vdW-DF-C09 run on Cu3CoNi2P3 [#38], -1.5% biaxial strain in the (010) plane, other dimensions held finished: D(E_F) = 0.491 states/eV per atom, strain energy = 6.595 meV/atom, mean in-plane normal stress in the tension-positive convention = -6.296 GPa
r2SCAN meta-GGA run on RbYMo2O6 [P4/mmm] finished: D(E_F) = 0.372 states/eV per atom
r2SCAN meta-GGA run on TaGeSi [#107], +2% uniaxial strain along [110] finished: D(E_F) = 0.267 states/eV per atom, average v_F = 8.341 10⁵ m/s, strain energy = 7.016 meV/atom, σ_uniaxial (tensile > 0) = 7.164 GPa
DFT (PBE) run on AgHg2N [#123] finished: D(E_F) = 0.404 states/eV per atom, average v_F = 5.949 10⁵ m/s
DFT (PBE) run on PbCdHgSn2S5 [#107] finished: D(E_F) = 0.177 states/eV per atom
DFT (PBE) run on AuHgPb8 [#21] (remark: doubtful) finished: D(E_F) = 0.388 states/eV per atom
optB88-vdW run on Nb3CrN4 [#44], at 12 GPa finished: D(E_F) = 0.341 states/eV per atom
DFT (PBE) run on AuAg2In [P3m1], +2.4% biaxial strain in the (11-20) plane finished: D(E_F) = 0.281 states/eV per atom, mean in-plane normal stress in the tension-positive convention = 1.262 GPa
GFN1-xTB (tight binding) run on Si2CGe [#160], +1.5% uniaxial strain along [0001] finished: D(E_F) = 0.142 states/eV per atom, strain energy = 2.573 meV/atom, σ_uniaxial (tensile > 0) = 3.240 GPa
PBE+D3(BJ) run on Ag2Ga [#189], at 3 GPa (remark: doubtful) finished: D(E_F) = 0.335 states/eV per atom
DFT (PBEsol) run on Co4FePt3 [#139] (remark: doubtful) finished: D(E_F) = 1.141 states/eV per atom, spin polarisation near the Fermi level = -71.32 %
DFT-LDA run on NbMnCoIn [F-43m], on the lattice of NbMnCoAl finished: D(E_F) = 0.178 states/eV per atom, average v_F = 1.791 10⁵ m/s